[hybrid DFT (HSE06)] As vacancy near the interface of Al2O3 on As-terminated In0.5Ga0.5As(001), 3.8 Å into the In0.5Ga0.5As from interface 1, the upper As-terminated (001) face of In0.5Ga0.5As against Al2O3, site bonded to 2 Ga + 2 In (remark: one site in one model; a metastable level; this method missed its lab check; includes rebonding): Franck–Condon (vertical) charge transition level, +3 → +2, above the In0.5Ga0.5As valence band edge = 0.69 eV, ionic relaxation energy in charge state +2 after a vertical transition from charge state +3 = 0.55 eV, 1D configuration coordinate offset ΔQ, charge states +3/+2 = 7.0 amu^½ Å
[hybrid DFT (HSE06)] P_In near the interface of pseudomorphic In0.5Ga0.5As on InP(001), 6.8-Å depth into InP relative to interface 1, bonded to 4 P atoms (remark: one site in one model; one charge is only metastable; this method missed its lab check): Franck–Condon (vertical) charge transition level, +1 → 0, above the In0.5Ga0.5As valence band edge = 0.81 eV, ionic relaxation energy in charge state 0 after a vertical transition from charge state +1 = 0.23 eV, Franck–Condon (vertical) charge transition level, 0 → +1, above the In0.5Ga0.5As valence band edge = 0.37 eV, ionic relaxation energy in charge state +1 after a vertical transition from charge state 0 = 0.22 eV, 1D configuration coordinate offset ΔQ, charge states +1/0 = 3.9 amu^½ Å